First-principles data

## Hg₆CdCaS₈ in #111, at 8 GPa
GLLB-SC results
calculated E_g^dir: 1.212 eV

## InScN₂ in #123, -3% uniaxial strain along [110], other dimensions held
GW (G0W0 from PBE) results
calculated E_g^dir: 1.756 eV

## HfZrO₄ (HZO) in #115, -1.6% biaxial strain in the (001) plane
HSE06@PBE results
calculated E_g^dir: 6.488 eV

## SnHfS₂Se₂ in #8, +0.8% biaxial strain in the (001) plane
DFT-r2SCAN results
calculated E_g^dir: 0.231 eV

## PbZrO3 in Amm2, +1% biaxial strain in the (010) plane
PW91 results
calculated E_g^dir: 2.944 eV

## AlGaN₂ in #156, +2% biaxial strain in the (11-20) plane
GW (G0W0 from PBE) results
calculated E_g^dir: 3.862 eV

## zinc-blende InP in F-43m, +1% biaxial strain in the (001) plane
DFT-PBE results
calculated E_g^dir: 0.329 eV
measured: unstrained InP (F-43m): band gap 1.41 eV (direct)

## InS in P63/mmc, started as P63/mmc
HSE06@PBE results
calculated E_g^dir: 1.553 eV
measured: InS (β, orthorhombic): smallest direct gap 2.58 eV

## Y₈O₈STe₃ in #123, at 8 GPa
PBE0@PBE results
calculated E_g^dir: 3.509 eV

## B1 calcium sulfide, +2.4% biaxial strain in the (111) plane
DFT-HSE06 results
calculated E_g^dir: 4.284 eV
measured: unstrained CaS (Fm-3m): smallest direct gap 5.3 eV

## PbAl2S4 in Cccm, +2% biaxial strain in the (001) plane
HSE06@PBE results
calculated E_g^dir: 3.472 eV

## Ga₄MgCdO₈ in #216
HSE06@PBE results
calculated E_g^dir: 3.883 eV